Calculated properties

diamond(001)-2×1-H, neutral Si atom on C's site, in-plane supercell area 1.01 nm²; ωB97M-V//r2SCAN+rVV10 (remark: r2SCAN+rVV10 missed its lab check); segregation energy from layer 9 to layer 6, negative if favorable -0.03 eV
clean Si(001)-2×1, strained by +1.5% in its plane, neutral As atom on Si's site, A_cell = 2.44 nm²; RPBE//r2SCAN+rVV10 (remark: r2SCAN+rVV10 missed its lab check; a carrier lies partly on the slab's underside; the reference's carrier lies at the surface, so it depends on that one's depth); E_seg from layer 9 to layer 6, negative if favourable -0.1 eV
clean Si(001)-2×1, strained by +3.0% in its plane, neutral Sn atom on Si's site, 2.51 nm² cell; rev-vdW-DF2//r2SCAN+rVV10 (remark: r2SCAN+rVV10 missed its lab check); segregation energy from layer 9 to layer 6, negative if favorable -0.03 eV
H-covered Si(001)-2×1, strained by +1.5% in its plane, neutral Bi atom on Si's site, 2.44 nm² cell; rev-vdW-DF2//r2SCAN+rVV10 (remark: r2SCAN+rVV10 missed its lab check); segregation energy from layer 9 to layer 6, negative if favorable -0.01 eV; segregation energy from layer 9 to the outermost layer with the H at that surface site desorbed as ½ H2, negative if favored -1.66 eV